Simulation summary

Crystal; Space group; Case; Functional; Remark; Result
amorphous Al2O3 with 7.2 OH per nm²; -; "reaction [C6H6N]* + Mo(MeCp)(CO)2(NO) → [C6H6N]Mo(MeCp)(CO)(NO)* + CO (Mo(MeCp)(CO)2(NO) = dicarbonyl(methylcyclopentadienyl)(nitrosyl)molybdenum) at a full inhibitor layer of aniline (bound by aniline + OH* → C6H6N* + H2O; 4.5 per nm²), less one molecule per cell,, 1.11 nm² cell, gas at 10 Pa"; transition-state theory on ωB97M-V//r²SCAN+rVV10; "not checked against measurements; an unconfirmed saddle; one patch of a glass that a learned potential made; the slab has a lower form; with estimated vibrations"; "common logarithm of the net per-site reaction rate in s⁻¹ at 150 °C, competition from other reactions ignored -16.4; common logarithm of the net per-site reaction rate in s⁻¹ at 250 °C, competition from other reactions ignored -13.8; common logarithm of the net per-site reaction rate in s⁻¹ at 350 °C, competition from other reactions ignored -12.0"
aqueous-phase conversion of CH₃COOH and Si(CH₃)₃(OSi(OH)₃) to Si(CH₃)₃(OC(O)(CH₃)) and Si(OH)₄; -; 1 M undissociated species in pure water, implicit solvent only; ωB97M-V/SMD//B3LYP-D4; checked against only a few measurements; "reaction free energy at 25 °C 16.6 kJ/mol; electronic energy of reaction 20.2 kJ/mol"
isolated neutral S–Ca diatomic system; -; lowest-energy state found, separate α and β spatial orbitals; scalar-relativistic r²SCAN; -; "⟨S^2⟩ at 1.6 Å separation 0.00; ⟨S^2⟩ at 1.8 Å separation 0.00; ⟨S^2⟩ at 2 Å separation 0.00"
the gas-phase ion-pair formation e⁻ + CH3CF=CH2 → CH3CCH2⁺ + F⁻ + e⁻; -; parent molecule: 2-fluoropropene; r²SCAN-D4//ωB97X-D3(BJ); not checked against measurements; thermodynamic energy threshold E_thr at 0 K 9.43 eV
low-density a-SiO₂; -; one Ar atom, guest in the most stable position of one cell, its centre 3.52 Å from the nearest atom of the empty glass, nearest guest–host pair Ar–O at 3.52 Å; PBE0-D3(BJ) on r²SCAN+rVV10 geometries; "not checked against measurements; the glass is a bond-switching model"; solution energy E_sol (gas-phase reference, negative = bound) -0.22 eV
CH₂C(OH)CHCO/Ru(0001) adsorption system; -; -; detailed balance with unit sticking on RPBE//rev-vdW-DF2; the same calculation in rev-vdW-DF2 missed its lab check on binding energies; "log10 of the desorption rate constant in s⁻¹ at 200 °C 1.8; log10 of the desorption rate constant in s⁻¹ at 300 °C 4.9; log10 of the desorption rate constant in s⁻¹ at 400 °C 7.1"
4H-CSi; -; silicon self-interstitial, 4H structure, spin-1/2 center with net charge +3 and roughly trigonal (C_3v) symmetry; DD-PBE0 on HSE06 geometries; this charge is never the stable one; "total spin-up minus spin-down population of the C atoms 0.40 electrons; total spin-up minus spin-down population of the Si atoms 0.60 electrons"
Au at the coincidence interface between Cu(111) and bcc Ta(110); -; 1 solute per 0.78 nm², 14:10 surface unit cell match, twist angle 10.2°, Ta strain 3.1% and -2.7%; r2SCAN meta-GGA; "not checked against measurements; an idealized interface, with no sites tried inside the Ta; the conductor would break within itself first"; ΔE_seg^s, bulk Cu substitutional site → Cu fracture surface (negative if segregation is favored) -0.63 eV
extra H atom at an interstitial site near the amorphous HfO₂/amorphous InGaZnO₄ interface; -; host a-InGaZnO₄, depth from interface 1: 1.9 Å, bonded neighbors: 1 O at q = +1, 1 O at q = -1; HISS; "one site in one model; one charge is only metastable; the glass itself may hold the carrier; the H stays a proton, with its electrons on the stack's own atoms; a charge may be bound only by the small cell; its depth differs with its charge; the same calculation in HSE06 missed its lab check"; +1/0 trap level above the valence band edge of amorphous InGaZnO₄ 4.51 eV
clean Ge(001)-2×1; -; "reaction SiH2Cl2(g) → SiHCl2* + H* (dissociative adsorption; SiHCl2 goes to the Ge atom and H to the Si atom) at the two atoms of one dimer (bare Ge and bare Si), 2.56 nm² cell"; HSE06-D3(BJ)//r²SCAN+rVV10; r2SCAN+rVV10 missed its lab check on barriers; "forward reaction barrier from the adsorbed state 0.57 eV; TS energy vs. separated reactants -0.15 eV; activation energy of the reverse reaction 2.06 eV; effective energy barrier (largest climb from any state to any later state on the path) 0.57 eV"
freestanding rutile-type GeO₂ (P42/mnm) nanosheet with (101) faces and a thickness of 6 cation layers; -; bare slab subjected to a biaxial strain of -2%; r²SCAN+rVV10; not checked against measurements; "normal stress along the film's 4.32 Å in-plane cell edge for bulk material under identical strain (compression negative) -8.96 GPa; yy component of the bulk stress tensor at equal strain (x along the 4.32 Å cell vector, z along the film normal, positive for tension) -11.18 GPa; absolute in-plane shear stress of the equally strained bulk along the 4.32 Å lattice vector 0.00 GPa; tensile (+) or compressive (−) surface stress along the cell's 4.32 Å axis 3.96 N/m; transverse surface stress (90° to the 4.32 Å cell axis, tensile > 0) 4.90 N/m; absolute in-plane shear surface stress parallel to the 4.32 Å cell edge 0.00 N/m"
HfO2; Pca21; Lu on Hf's site, in its lowest form at each charge; DD-r²SCAN; not checked against measurements; "lowest of the three principal elastic dipole components, charge -1, Fermi level pinned to the VBM (positive = lattice dilation) 5.3 eV; elastic dipole P_mid (intermediate eigenvalue, positive for outward expansion of the crystal), charge -1, E_F = VBM 8.1 eV; maximum eigenvalue of the elastic dipole tensor P_ij for q = -1 and E_F = E_VBM (positive = expansive) 10.8 eV"
Σ19 (331)[1-10] symmetric tilt grain boundary in fcc Ir; -; -; PBEsol + Landauer transport; the same calculation in r2SCAN missed its lab check; "area-specific resistance 0.639 fΩ m²; 1 − T̄ (T̄ = mean electron transmission probability) 56.1 %; Landauer conductance per unit cross-sectional area 0.8790 ×10¹⁵ S/m²"
gaseous Os(OH)2⁻; -; quartet, anion of: dihydroxoosmium; PBE0-D3(BJ)//ωB97X-D3(BJ); the doublet is spin-contaminated, so the true gap may differ much; electronic energy of the doublet relative to the quartet 0.43 eV
HfO₄Zr; Pc, #7; interstitial hydrogen atom, polar orthorhombic phase, Hf and Zr in alternate (001) planes, charge 0, spin 1/2, about C1 symmetry, nucleus: H with 1 O at 1.01 Å, 2 Hf at 2.41 to 2.43 Å and 1 Zr at 2.56 Å, part of the defect, 2.56 Å from the atom with the most spin; HSE06 hybrid DFT; this charge is never the stable one; "¹H HFC A_xx (principal value of smallest magnitude) 0.89 MHz; ¹H principal hyperfine coupling constant (intermediate in magnitude) -2.22 MHz; largest-magnitude eigenvalue of A(¹H) 54.2 MHz"
SiH2CH3 adsorbed on Ni(111); -; -; optB88-vdW//rev-vdW-DF2; the same calculation in rev-vdW-DF2 missed its lab check; ΔE_form with CH₄, SiH₄ and H₂ gases as the energy reference -1.43 eV